DFT results

With PBEsol0, we obtain for wolframite-type NiWO4 ((001)-plane biaxial strain: -2%) (remark: not the ground state) a net spin moment of 0.33 Bohr magnetons per atom.

Calculations on SnHf2SiO8 in #71 (lattice fixed to that of SnGe2SiO8) with DFT-HSE06 yield a calculated minimum direct band gap of 4.294 eV.